Calculated properties

At the DFT-r2SCAN level, amorphous Si0.8Ca0.2O1.8 on 4H-SiC (remark: a learned potential made the glass) shows an insulator density of 2.31 g/cm³ and an insulator's optical permittivity of 2.23.